compound  symmetry  method  shear modulus G [GPa]  Young's modulus of elasticity [GPa]
Mg3Mo2O6  C2/c, monoclinic  r2SCAN+U  96  236